[PBEsol+DMFT] Br4HgTi2 (space group C2/m), neutral Hg-on-Ti antisite (HgTi), calculated in a cell of 28 atoms: largest lasting magnetic moment of any d shell in the paramagnetic regime = 0.676 μB, largest instantaneous d-electron local moment = 1.686 μB
[HSE] AuBiLa (space group P63/mmc), substitutional In on the Au site (InAu), on 1 of 12 sublattice sites (remark: doubtful: it includes the strain energy of another functional's geometry): energy of substitution = 1.56 eV
[GGA-PBEsol] In2MgPdPt2Zr3(0 1 0) surface (space group Amm2), film 19.6 angstroms in thickness: work function φ = 4.16 eV
[PBEsol+DMFT] IrFe4Ru4 (space group I4/mmm): largest lasting magnetic moment of any d shell in the paramagnetic regime = 0.989 μB, largest instantaneous d-electron local moment = 2.084 μB, mass enhancement m*/m = 2.005
[HSE] C2RuSc (space group P4/nmm): calculated E_gap = 0.00 eV
[r²SCAN] Ag2PdSn(11-20) surface (space group P-6m2), film 9.0 angstroms in thickness: surface formation energy = 0.57 J/m²
[HSE12] In2Ni (space group Fddd): calculated E_gap = 0.00 eV
[OFR2] B2Co3Zr (space group P6/mmm), substitutional Ga on the B site (GaB), on 1 of 12 sublattice sites (remark: doubtful: it includes the strain energy of another functional's geometry): energy of substitution = 1.05 eV
[HSE] CdCu2GeSe4 (space group Pc) (remark: doubtful): calculated maximum gap around the Fermi energy = 0.914 eV; vs experiment: CdCu2GeSe4 (stannite, I-42m): band gap = 1.29 eV (300 K, indirect)
[SevenNet-0 (machine-learned potential)] Y2Hf2N3 (space group C2/m): minimum optical phonon frequency ω_min at the Γ point (imaginary modes negative) = 84.20 cm-1
[rVV10] Ga3Mg3PdPt2 (space group P31m): N(E) within ~0.4 eV of EF = 0.331 states/eV per atom
[r2SCAN+SOC] Co3Pt5(1 1 0) surface (space group P4/mmm), film 3.8 angstroms in thickness: N(E) within ~0.2 eV of EF = 0.938 states/eV per atom, highest spin moment of any atom = 2.255 μB, maximum absolute m_orb over all atomic sites = 0.125 μB
[GGA-PBEsol] AlCoIrTi (space group F-43m) (remark: doubtful: the average over energy may be far from the value at the Fermi level itself, and can even change the other way): spin polarization near the Fermi level = 38.96 %
[GGA-PBEsol] CsMnCl3 (space group Pm-3m), neutral H interstitial, 30-atom cell, from the pure elements: E_form = 1.57 eV
[GGA-PBEsol] Ba3Hf2P6Zr (space group C2/m): enthalpy of formation = -1.18 eV per atom
[r²SCAN] CoIr7 (space group Fm-3m), substitutional Al on the Co site (AlCo), on 1 of 4 sublattice sites: N(E) within ~0.4 eV of EF = 0.798 states/eV per atom, spin polarization near the Fermi level = -6.00 %, net spin magnetization integrated over the cell = 10.04 μB, highest spin moment of any atom = 2.245 μB
[HSE12s] GePdSe4 (space group P2/m): calculated E_gap = 0.00 eV
[PBEsol+DMFT] edgarite (FeNb3S6), substitutional In on the Fe site (InFe), on 1 of 4 sublattice sites (remark: doubtful: the result may owe much to the strain of another method's geometry): largest lasting magnetic moment of any d shell in the paramagnetic regime = 1.171 μB, largest instantaneous d-electron local moment = 1.879 μB
[DFT-LDA] 2H-MoTe2, substitutional P on the Mo site (PMo), on 1 of 8 sublattice sites (remark: doubtful: it includes the strain energy of another functional's geometry): energy of substitution = 2.75 eV
[r²SCAN] Heusler InPd2Zr(1 1 0) surface, film 9.2 angstroms in thickness: surface formation energy = 1.44 J/m²
[HISS+SOC] CsMo3S3(0001) surface (space group P63/m), film 4.4 angstroms in thickness: calculated E_gap = 0.73 eV
[SG4] As4TiZr3 (space group P3m1), neutral vacancy on the As sublattice (VAs) (site 2 of 4), calculated in a cell of 32 atoms: N(E) within ~0.4 eV of EF = 0.451 states/eV per atom
[optB88-vdW] Ni3RhSb4Sr2 (space group C222), substitutional Pd on the Ni site (PdNi) (4-fold site), on 1 of 9 sublattice sites: N(E) within ~0.4 eV of EF = 0.616 states/eV per atom
[AM05] tetragonal scheelite BiO4V, substitutional Nb on the Bi site (Nb_Bi), on 1 of 4 sublattice sites (remark: doubtful: it includes the strain energy of another functional's geometry): energy of substitution = -1.64 eV
[r²SCAN] Cs2SSr2Te2 (space group C2/m): enthalpy of formation = -1.66 eV per atom
[MACE-MPA-0 (machine-learned potential)] ZrTiPt2Si2 (space group Pmc21): atomic volume = 15.8 Å3/atom
[HSE] AgGaS3Zn(0 1 0) surface (space group Cm), film 7.6 angstroms in thickness: surface formation energy = 0.34 J/m²
[PBEsol+DMFT] Co2Fe13Ni (space group P4/mmm): largest lasting magnetic moment of any d shell in the paramagnetic regime = 2.101 μB, largest instantaneous d-electron local moment = 2.507 μB
[SOGGA] O4TiV(0 1 0) surface (space group Imm2), film 7.5 angstroms in thickness: highest spin moment of any atom = 1.014 μB
[GGA-PBEsol] LaZnSi (space group Cmcm): calculated E_gap = 0.00 eV
[GGA-PBEsol] CCr2(11-20) surface (space group R-3m), film 4.1 angstroms in thickness: calculated E_gap = 0.00 eV
[PBEsol+SOC] perovskite O3ScY: calculated E_gap = 4.49 eV; vs experiment: O3ScY (amorphous): band gap = 6.0 eV (film)